First-principles data

compound, symmetry, system, measured, method, remark, result
AlIrO4, Cmmm, "(100) slab, 9.3 Å film", -, HSE, -, E_vac − E_F 7.7 eV
Cs2F5NbORb, I4mm, "(100) slab, 13.3 Å film", -, AM05, -, E_vac − E_F 0.7 eV
Ag3La4Sn, I4/mmm, "(100) slab, 10.8 Å film", -, GGA-PBEsol, -, N(E) within ~0.2 eV of E_F 1.165 states/eV per atom
GeNb5, Cmmm, -, -, SevenNet-l3i5 (machine-learned potential), doubtful: it relaxed to a cell whose proportions differ from the given one's by over 8%, bulk elastic modulus 171 GPa
arsenic(II) sulfide, P212121, -, "AsS (realgar, P21/c): band gap = 2.5 eV", HISS, -, computed largest energy gap near the Fermi level 2.704 eV; computed E_LUMO − E_HOMO 2.704 eV
IrNiCu2Al4, Cmm2, "neutral Ni vacancy, 32-atom cell, from the pure elements", -, GGA-PBEsol, -, formation energy E_f 1.9 eV
Al4CoRu3, -, "(100) surface slab, about 8 Å thick ({110} on the underlying cubic axes), with Si for the outermost Al", -, GGA-PBEsol, doubtful, N(E) within ~0.2 eV of E_F 0.605 states/eV per atom
AgCl6CrTl2, C2/m, "Mg substitutional on Tl (Mg(Tl)), 1 in 8", -, r²SCAN, -, total magnetization of the cell 13 μB; largest atomic spin magnetic moment 3.394 μB
Hf3NiPdSi3, Amm2, "neutral Si antisite on the Pd site (Si(Pd)), 48-atom cell, from the pure elements", -, TM, doubtful: it includes the strain energy of another functional's geometry, formation energy E_f 1.0 eV
Sr3Zn8Ga3, C2/m, "neutral Zn vacancy (6-fold site), 28-atom cell, from the pure elements", -, GGA-PBEsol, -, formation energy E_f 0.7 eV
Au2HfZn, Fm-3m, "(110) slab, 6.9 Å film", -, DFT-LDA, -, N(E) within ~0.2 eV of E_F 0.625 states/eV per atom
Ca3LaMg8, R3m, -, -, r²SCAN, -, cell length a 6.219 Å; length of lattice vector c 30.45 Å
BCo2HfSi, I4mm, -, -, GGA-PBEsol, doubtful: it relaxed to a cell whose proportions differ from the given one's by over 8%, N(E) within ~0.4 eV of E_F 0.506 states/eV per atom
OsSbTe, P21/c, -, -, AM05, -, computed largest energy gap near the Fermi level 0.849 eV; computed E_LUMO − E_HOMO 0.849 eV
BeCd3Se3Te, R3m, -, -, GGA-PBEsol, -, average volume per atom 26 Å³ per atom
B3Ba4N6Na, Im-3m, "neutral N self-interstitial (N(i)), 28-atom cell", -, WC, -, total magnetization of the cell 1 μB; largest atomic spin magnetic moment 0.381 μB
Al2NiTa, -, "(110) surface slab, about 8 Å thick (on the ordered crystal's own axes), with Ga for the outermost Al", -, GGA-PBEsol, -, E_vac − E_F 4.4 eV
Al3N2P, Cm, "neutral P monovacancy (V(P)) (site 1 of 2), 36-atom cell", -, GGA-PBEsol, -, total magnetization of the cell 1 μB; largest atomic spin magnetic moment 0.065 μB
GaPd2Y, Pnma, "(100) slab, 10.9 Å film", -, optPBE-vdW, -, E_vac − E_F 4.5 eV
clinopyroxene CaGe2O6Zn, -, "(001) slab, 7.9 Å film", -, HISS, -, ionisation energy 8.3 eV
V5W11, P4/mmm, "neutral W vacancy (site 3 of 4), 32-atom cell", -, BLYP, -, N(E) within ~0.4 eV of E_F 0.690 states/eV per atom
Tl2PtCl5Br, I4mm, "(100) surface, 13.8 Å film", -, HSE, -, electron affinity χ 4.9 eV
BaMgSiS4, P21/m, "Cs substituting for Ba, 1 in 4", -, r²SCAN, -, cell length a 6.099 Å; cell length b 6.760 Å; length of lattice vector c 8.708 Å; average distance from the dopant site to its 13 nearest neighbors 3.665 Å; relative change in mean atomic volume 3.535 %
Mo4Ni3, P6/mmm, -, -, DFT-LDA, -, enthalpy of formation 0.0 eV/atom
AgHfSc, Pnma, "(001) slab, 12.1 Å film", -, PET-OMAD-S (machine-learned potential), -, γ_surf 2.0 J m-2
BGe3V5, P63/mcm, "Ga substitutional on B (Ga(B)), 1 in 4", -, OFR2, -, N(E) within ~0.4 eV of E_F 0.749 states/eV per atom
Al4IrNiRu4, P4mm, -, -, TM, -, N(E) within ~0.4 eV of E_F 0.824 states/eV per atom
LaMg5Y2, I4/mmm, -, -, PET-OMAD-S (machine-learned potential), without LO-TO splitting, highest optical phonon frequency at Γ 218 cm^-1
W3MoS4Se2Te2, P3m1, "Cl substituting for S (site 4 of 4), 1 in 16", -, r2SCAN+D3(BJ), -, computed E_LUMO − E_HOMO 0.000 eV
TiNbMo, P3m1, "(11-20) surface, 6.7 Å film", -, HSE03+SOC, -, E_vac − E_F 4.6 eV
OSSb2Se, C2/m, "freestanding sheet, 1 layer", -, rVV10, -, enthalpy of formation -0.6 eV/atom
In7Sn2, P-31m, "neutral In self-interstitial (In(i)), 27-atom cell, In-rich", -, GGA-PBEsol, -, formation energy E_f 1.3 eV